Calculated properties

intermetallic Ag₃In (112̄0) surface in P6̄m2, film thickness 6.1 Å by r2SCAN+SOC (remark: doubtful: it includes the strain energy of another functional's geometry) => surface formation energy 0.70 J/m^2
HfMoP in P-62m, (10-10) surface, 18.0 Å film by PBE => surface formation energy 2.23 J/m^2
orthorhombic ruthenium diboride (100) surface, film thickness 5.7 Å by r²SCAN => surface formation energy 2.67 J/m^2
intermetallic TaWMo (100) surface in Fmm2, film thickness 6.4 Å by r²SCAN (remark: doubtful: it includes the strain energy of another functional's geometry) => surface formation energy 3.78 J/m^2
cubic barium chloride (110) surface in Fm3̄m, film thickness 15.5 Å by PBEsol (remark: doubtful: it includes the strain energy of another functional's geometry) => surface formation energy 0.28 J/m^2
cesium palladium carbide (Cs₂PdC₂) in P3̄m1, (112̄0) slab, film thickness 8.6 Å by PBE => surface formation energy 0.27 J/m^2
Al₃PAs₂ (112̄0) surface in P3m1, film thickness 7.9 Å by PBE => surface formation energy 0.74 J/m^2
In in Im-3m, (001) surface, 9.3 Å film by LDA+SOC (remark: doubtful: it includes the strain energy of another functional's geometry) => surface formation energy 0.56 J/m^2; vs experiment: In (I4/mmm): mean surface energy 0.6 J/m²
SrMgSe2 in P4/mmm, (110) surface, 14.8 Å film by revTPSS (remark: doubtful: it includes the strain energy of another functional's geometry) => surface formation energy 0.21 J/m^2
intermetallic Ta₂Ga₃ (100) surface in P4/m, film thickness 22.1 Å by PET-MAD-S 1.6 (machine-learned potential) => surface formation energy 1.97 J/m^2
wurtzite CdSe in P63mc, (11-20) surface, 4.3 Å film by PET-MAD-S 1.6+D3(BJ) (machine-learned potential) => surface formation energy 0.40 J/m^2
MnCu in R-3m, (10-10) surface, 4.9 Å film by PBEsol (remark: doubtful) => surface formation energy 2.62 J/m^2
A-type lanthanum oxide (0001) surface, film thickness 12.4 Å by PBE => surface formation energy 0.63 J/m^2
SnS (tin monosulfide) in Pnma, (010) slab, film thickness 10.0 Å by PBEsol => surface formation energy 0.47 J/m^2
Y₂Sc₂AlPN₄ (010) surface in Imm2, film thickness 6.8 Å by PET-OMat-S (machine-learned potential) => surface formation energy 1.04 J/m^2
Ti₃NbCN₃ (112̄0) surface in R3m, film thickness 7.6 Å by revPBE (remark: doubtful: it includes the strain energy of another functional's geometry) => surface formation energy 2.72 J/m^2
HgZnTe2 in P3m1, (11-20) surface, 6.8 Å film by PBE => surface formation energy 0.12 J/m^2
intermetallic RhCo (112̄0) surface in R3̄m, film thickness 7.9 Å by PBEsol (remark: doubtful: it includes the strain energy of another functional's geometry) => surface formation energy 2.57 J/m^2
intermetallic Pt₂Pd₃ (001) surface in Immm, film thickness 13.9 Å by PBE => surface formation energy 1.61 J/m^2
ordered Si₀.₅Ge₀.₅O₂ (100) surface in P2₁, film thickness 13.2 Å by PBE => surface formation energy 1.47 J/m^2
moncheite (platinum ditelluride), (101̄0) slab, film thickness 10.5 Å by PBE (remark: doubtful: it includes the strain energy of another functional's geometry) => surface formation energy 0.43 J/m^2
BiPO₄ (bismuth phosphate) in Cmcm, (001) slab, film thickness 3.6 Å by PET-MAD-S 1.6 (machine-learned potential) => surface formation energy 0.43 J/m^2
AlB2-type scandium diboride (112̄0) surface, film thickness 6.3 Å by PET-OMAD-S (machine-learned potential) => surface formation energy 3.11 J/m^2
chalcopyrite copper indium diselenide (110) surface, film thickness 6.1 Å by PET-OMAD-S (machine-learned potential) => surface formation energy 0.35 J/m^2